Computed values

A surface Hf atom (bonded to 6 O, and to F of the adsorbate; 1.9 Å below the adsorbate-free surface's top heavy atom; one of 2 alike) beside intact adsorbed octafluorocyclobutane on monoclinic HfO2(-111) hydroxylated to 2.3 bridged and 2.3 terminal OH groups/nm² (adsorption density 0.76 nm⁻²) was studied in r²SCAN ΔSCF on r²SCAN+rVV10 geometries (remark: its lab check passed, but had no case like this; less sure for a transition metal in a compound), where its Hf 4f7/2 relative binding energy (substrate line set to zero) equals 0.19 eV, its initial-state contribution to the Hf 4f7/2 core-level shift relative to the substrate peak equals 0.13 eV and its final-state term of ΔEB(Hf 4f7/2) relative to the substrate peak equals 0.06 eV.